crystal & case & functional & remark & result \\
\hline
gas-phase ligand-exchange reaction Rh(CH2CHCH2)(CO)2 + Si2H6 → RhH(CO)2 + CH2CHCH2SiH2SiH3 & - & transition-state theory with Eckart tunneling on PBE0-D3(BJ)//ωB97X-D3(BJ) & not checked against measurements; a lower saddle may exist & log10 of the rate constant in cm³ molecule⁻¹ s⁻¹ (100 °C, high-pressure limit) -23.3; log10 of the rate constant in cm³ molecule⁻¹ s⁻¹ (200 °C, high-pressure limit) -20.4; log10 of the rate constant in cm³ molecule⁻¹ s⁻¹ (300 °C, high-pressure limit) -19.3; log10 of the rate constant in cm³ molecule⁻¹ s⁻¹ (400 °C, high-pressure limit) -18.6 \\
gas-phase protolysis Pt(CH3)2(cod) + N2H4 → Pt(NH2NH)(CH3)(cod) + CH4 & cod: 1,5-cyclooctadiene & transition-state theory with Eckart tunneling on ωB97M-V//ωB97X-D3(BJ) & this method missed its lab check on rates & log10 of the rate constant in cm³ molecule⁻¹ s⁻¹ (100 °C, high-pressure limit) -35.4; log10 of the rate constant in cm³ molecule⁻¹ s⁻¹ (200 °C, high-pressure limit) -31.3; log10 of the rate constant in cm³ molecule⁻¹ s⁻¹ (300 °C, high-pressure limit) -28.4; log10 of the rate constant in cm³ molecule⁻¹ s⁻¹ (400 °C, high-pressure limit) -26.4 \\
the gas-phase addition WO2Cl2 + H2 → W(OH)2Cl2 & - & transition-state theory with Eckart tunneling on CCSD(T)//ωB97X-D3(BJ) & not checked against measurements; needs a change of spin, so may be far slower; may be far slower at low pressure; a path in another spin may be far faster; strong spin-orbit coupling is left out; its basis overbinds saddles with such heavy atoms, so the barrier is probably too low & log10 of the rate constant in cm³ molecule⁻¹ s⁻¹ (100 °C, singlet path, high-pressure limit) -45.5; log10 of the rate constant in cm³ molecule⁻¹ s⁻¹ (200 °C, singlet path, high-pressure limit) -39.2; log10 of the rate constant in cm³ molecule⁻¹ s⁻¹ (300 °C, singlet path, high-pressure limit) -34.8; log10 of the rate constant in cm³ molecule⁻¹ s⁻¹ (400 °C, singlet path, high-pressure limit) -31.6 \\
Al(CH3)2Cl + N2H4 → Al(NH2NH)(CH3)Cl + CH4 (gas-phase protonolysis) & - & transition-state theory with Eckart tunneling on CCSD(T)//ωB97X-D3(BJ) & the same calculation in ωB97M-V missed its lab check on rates & log10 of the rate constant in cm³ molecule⁻¹ s⁻¹ (100 °C, high-pressure limit) -17.2; log10 of the rate constant in cm³ molecule⁻¹ s⁻¹ (200 °C, high-pressure limit) -16.7; log10 of the rate constant in cm³ molecule⁻¹ s⁻¹ (300 °C, high-pressure limit) -16.3; log10 of the rate constant in cm³ molecule⁻¹ s⁻¹ (400 °C, high-pressure limit) -15.9 \\
addition channel of the gas-phase MoOF4 + HI reaction leading to Mo(OH)F4I & - & transition-state theory with Eckart tunneling on PW6B95-D3(BJ)//ωB97X-D3(BJ) & not checked against measurements; may be far slower at low pressure & log10 of the rate constant in cm³ molecule⁻¹ s⁻¹ (100 °C, high-pressure limit) -28.5; log10 of the rate constant in cm³ molecule⁻¹ s⁻¹ (200 °C, high-pressure limit) -25.4; log10 of the rate constant in cm³ molecule⁻¹ s⁻¹ (300 °C, high-pressure limit) -23.2; log10 of the rate constant in cm³ molecule⁻¹ s⁻¹ (400 °C, high-pressure limit) -21.7 \\
gas-phase reaction Hf(CH3)2Cp2 + SiH3NHSiH3 → Hf(N(SiH3)2)(CH3)2Cp + CpH & second reactant: a molecular model of an imide bridge; surface modeled: silicon nitride & transition-state theory with Eckart tunneling on r2SCAN-D4//ωB97X-D3(BJ) & not checked against measurements & log10 of the rate constant in cm³ molecule⁻¹ s⁻¹ (100 °C, high-pressure limit) -32.2; log10 of the rate constant in cm³ molecule⁻¹ s⁻¹ (200 °C, high-pressure limit) -28.9; log10 of the rate constant in cm³ molecule⁻¹ s⁻¹ (300 °C, high-pressure limit) -26.7; log10 of the rate constant in cm³ molecule⁻¹ s⁻¹ (400 °C, high-pressure limit) -25.1 \\
the gas-phase ligand exchange GeH4 + Al(CH3)3 → GeH3CH3 + AlH(CH3)2 & - & transition-state theory with Eckart tunneling on r2SCAN-D4//ωB97X-D3(BJ) & not checked against measurements & log10 of the rate constant in cm³ molecule⁻¹ s⁻¹ (100 °C, high-pressure limit) -28.2; log10 of the rate constant in cm³ molecule⁻¹ s⁻¹ (200 °C, high-pressure limit) -25.1; log10 of the rate constant in cm³ molecule⁻¹ s⁻¹ (300 °C, high-pressure limit) -23.0; log10 of the rate constant in cm³ molecule⁻¹ s⁻¹ (400 °C, high-pressure limit) -21.5 \\
gas-phase reaction CH3CH2SH + Si(OH)(OSiH3)3 → H2O + Si(OSiH3)3(SCH2CH3) & second reactant: a molecular model of a lone silanol; surface modeled: silica & transition-state theory with Eckart tunneling on r2SCAN-D4//ωB97X-D3(BJ) & not checked against measurements & log10 of the rate constant in cm³ molecule⁻¹ s⁻¹ (100 °C, high-pressure limit) -35.4; log10 of the rate constant in cm³ molecule⁻¹ s⁻¹ (200 °C, high-pressure limit) -31.5; log10 of the rate constant in cm³ molecule⁻¹ s⁻¹ (300 °C, high-pressure limit) -28.9; log10 of the rate constant in cm³ molecule⁻¹ s⁻¹ (400 °C, high-pressure limit) -27.1 \\
gas-phase abstraction Rh(acac)(cod) + OH → Rh(cyclo[CH2CH2CHCHCH2CHCHCH])(acac) + H2O & acac: acetylacetonate, cod: 1,5-cyclooctadiene & transition-state theory with Eckart tunneling on r2SCAN-D4//ωB97X-D3(BJ) & not checked against measurements; overstated, as the saddle lies below the reactants & log10 of the rate constant in cm³ molecule⁻¹ s⁻¹ (100 °C, high-pressure limit) -9.3; log10 of the rate constant in cm³ molecule⁻¹ s⁻¹ (200 °C, high-pressure limit) -9.2; log10 of the rate constant in cm³ molecule⁻¹ s⁻¹ (300 °C, high-pressure limit) -9.3; log10 of the rate constant in cm³ molecule⁻¹ s⁻¹ (400 °C, high-pressure limit) -9.6 \\
gas-phase reaction HfCpCl3 + Si(OH)(OSiH3)3 → Hf(OSi(OSiH3)3)CpCl2 + HCl & second reactant: a molecular model of a lone silanol; surface modeled: silica & transition-state theory with Eckart tunneling on ωB97M-V//ωB97X-D3(BJ) & not checked against measurements; overstated, as the saddle lies below the reactants & log10 of the rate constant in cm³ molecule⁻¹ s⁻¹ (100 °C, high-pressure limit) -16.9; log10 of the rate constant in cm³ molecule⁻¹ s⁻¹ (200 °C, high-pressure limit) -17.1; log10 of the rate constant in cm³ molecule⁻¹ s⁻¹ (300 °C, high-pressure limit) -17.2; log10 of the rate constant in cm³ molecule⁻¹ s⁻¹ (400 °C, high-pressure limit) -17.3 \\
abstraction WOCl4(g) + CH3(g) → WOCl3(g) + CH3Cl(g) & - & transition-state theory with Eckart tunneling on PW6B95-D3(BJ)//ωB97X-D3(BJ) & not checked against measurements; strong spin-orbit coupling is left out & log10 of the rate constant in cm³ molecule⁻¹ s⁻¹ (100 °C, high-pressure limit) -12.1; log10 of the rate constant in cm³ molecule⁻¹ s⁻¹ (200 °C, high-pressure limit) -12.1; log10 of the rate constant in cm³ molecule⁻¹ s⁻¹ (300 °C, high-pressure limit) -12.1; log10 of the rate constant in cm³ molecule⁻¹ s⁻¹ (400 °C, high-pressure limit) -12.0 \\
gas-phase reaction WCl5 + SiH(OSiH3)3 → W(Si(OSiH3)3)Cl4 + HCl & second reactant: a molecular model of a hydride; surface modeled: silica & transition-state theory with Eckart tunneling on PW6B95-D3(BJ)//ωB97X-D3(BJ) & not checked against measurements; another of the model's groups binds in the highest saddle, which may lie too low; strong spin-orbit coupling is left out & log10 of the rate constant in cm³ molecule⁻¹ s⁻¹ (100 °C, high-pressure limit) -28.0; log10 of the rate constant in cm³ molecule⁻¹ s⁻¹ (200 °C, high-pressure limit) -25.4; log10 of the rate constant in cm³ molecule⁻¹ s⁻¹ (300 °C, high-pressure limit) -23.6; log10 of the rate constant in cm³ molecule⁻¹ s⁻¹ (400 °C, high-pressure limit) -22.3 \\
homogeneous gas reaction in which PtCl2(CO) oxidatively adds CH3CH2I to afford Pt(C2H5)Cl2I(CO) & - & transition-state theory with Eckart tunneling on CCSD(T)//ωB97X-D3(BJ) & the same calculation in ωB97M-V missed its lab check on rates; may be far slower at low pressure; the pair may be trapped as a complex; backside and radical paths weren't searched; its basis overbinds saddles with such heavy atoms, so the barrier is probably too low & log10 of the rate constant in cm³ molecule⁻¹ s⁻¹ (100 °C, high-pressure limit) -15.0; log10 of the rate constant in cm³ molecule⁻¹ s⁻¹ (200 °C, high-pressure limit) -15.0; log10 of the rate constant in cm³ molecule⁻¹ s⁻¹ (300 °C, high-pressure limit) -15.0; log10 of the rate constant in cm³ molecule⁻¹ s⁻¹ (400 °C, high-pressure limit) -14.9 \\
gas-phase reaction Ru(C2H5)Cp(CO) + Si(OH)(OSiH3)3 → RuH(OSi(OSiH3)3)(C2H5)Cp(CO) & second reactant: a molecular model of a lone silanol; surface modeled: silica & transition-state theory with Eckart tunneling on r2SCAN-D4//ωB97X-D3(BJ) & not checked against measurements & log10 of the rate constant in cm³ molecule⁻¹ s⁻¹ (100 °C, high-pressure limit) -23.5; log10 of the rate constant in cm³ molecule⁻¹ s⁻¹ (200 °C, high-pressure limit) -22.3; log10 of the rate constant in cm³ molecule⁻¹ s⁻¹ (300 °C, high-pressure limit) -21.5; log10 of the rate constant in cm³ molecule⁻¹ s⁻¹ (400 °C, high-pressure limit) -20.9 \\
the gas-phase oxygen transfer Pt(CH3)2 + N2O → PtO(CH3)2 + N2 & - & transition-state theory with Eckart tunneling on CCSD(T)//ωB97X-D3(BJ) & the same calculation in ωB97M-V missed its lab check on rates; its basis overbinds saddles with such heavy atoms, so the barrier is probably too low & log10 of the rate constant in cm³ molecule⁻¹ s⁻¹ (100 °C, high-pressure limit) -25.2; log10 of the rate constant in cm³ molecule⁻¹ s⁻¹ (200 °C, high-pressure limit) -22.5; log10 of the rate constant in cm³ molecule⁻¹ s⁻¹ (300 °C, high-pressure limit) -20.8; log10 of the rate constant in cm³ molecule⁻¹ s⁻¹ (400 °C, high-pressure limit) -19.5 \\
gas-phase reaction Hf(CH3)2Cp2 + SiH(NH2)3 → HfH(CH3)Cp2 + Si(CH3)(NH2)3 & second reactant: a molecular model of a hydride on nitride; surface modeled: silicon nitride & transition-state theory with Eckart tunneling on ωB97M-V//ωB97X-D3(BJ) & not checked against measurements & log10 of the rate constant in cm³ molecule⁻¹ s⁻¹ (100 °C, high-pressure limit) -28.5; log10 of the rate constant in cm³ molecule⁻¹ s⁻¹ (200 °C, high-pressure limit) -26.2; log10 of the rate constant in cm³ molecule⁻¹ s⁻¹ (300 °C, high-pressure limit) -24.7; log10 of the rate constant in cm³ molecule⁻¹ s⁻¹ (400 °C, high-pressure limit) -23.6 \\